First-principles data

Al3As4Ga2P [#160]; PBEsol (remark: without LO-TO splitting); highest optical phonon frequency at Γ 433 cm-1
gamma-As2Rh2Sr; HISS; calculated E_gap 0.0 eV
rhombohedral CaO4U, neutral F at an interstitial site (F_i), supercell of 24 atoms; TASK (remark: doubtful); total spin moment per cell 0.135 Bohr magnetons; highest spin magnetic moment among all atomic sites 0.205 Bohr magnetons
In2La3Zn [#164], (11-20) surface, slab thickness = 8.1 Å; LDA (remark: doubtful: it includes the strain energy of another functional's geometry); surface energy σ 0.9 J/m2
Cs2LiFeCl6, (110) film, about 14 Å thick, with F for the outermost Cl; HSE06; ionization potential 7.5 eV
LuIrAl [P-62m], (10-10) surface, 12.0 Å film; HSE06; DOS near EF (about ±0.2 eV) 0.571 states/eV per atom
BiCu7O12 [#204], neutral Bi-on-Cu antisite (Bi_Cu) (4-fold site), supercell of 40 atoms; HISS; DOS near EF (about ±0.4 eV) 0.238 states/eV per atom
Ba4Sr3MgSi4 [Pm]; GW (G₀W₀@r2SCAN); calculated E_gap 0.5 eV